DFT results

RPBE predicts that the B_i defect in CoSi2 (Fm-3m) (remark: not checked against measurements) has a relative formation energy of B (most stable site = 0) under extreme Co-rich conditions, at which a native defect forms at no energy cost of 1.36 eV, a relative formation energy of B (most stable site = 0) under extreme Si-rich conditions, at which a native defect forms at no energy cost of 2.27 eV and a relative formation energy of B (most stable site = 0) at chemical potentials midway between the two limits of 1.82 eV.